{"compound": "HfMoNb", "space_group": "I4mm", "method": "PET-OMAD-S (machine-learned potential)", "formation energy [eV per atom]": -0.06}
{"compound": "CsNO2", "space_group": "P3_121", "method": "rMS-RPBEl", "formation energy [eV per atom]": -0.80, "experiment": "CsNO2 (Pm-3m): formation enthalpy -85 kcal/mol (298 K)"}
{"compound": "VO", "space_group": "R-3m", "system": "started as R-3m", "method": "DFT (PBEsol)", "formation energy [eV per atom]": -1.77, "experiment": "VO (face-centred cubic, Fm-3m): formation enthalpy -431.8 kJ/mol (298 K)"}
{"compound": "HgCdSeTe", "space_group": "P3m1", "method": "HSE06 hybrid DFT", "remark": "doubtful: it includes the strain energy of another functional's geometry", "formation energy [eV per atom]": -0.45}
{"compound": "TaMoCo5Ni", "space_group": "P4/mmm", "method": "r2SCAN+rVV10", "formation energy [eV per atom]": -0.01}
{"compound": "PtAg3", "space_group": "P6_3/mmc", "system": "started as Cmcm", "method": "WC", "remark": "doubtful: it includes the strain energy of another functional's geometry", "formation energy [eV per atom]": 0.18}
{"compound": "Ru4RhNi", "space_group": "P3m1", "method": "r2SCAN meta-GGA", "formation energy [eV per atom]": 0.07}
{"compound": "Ag2CdSiSe3Te", "space_group": "Cm", "method": "r2SCAN-L", "remark": "doubtful: it includes the strain energy of another functional's geometry", "formation energy [eV per atom]": -0.34}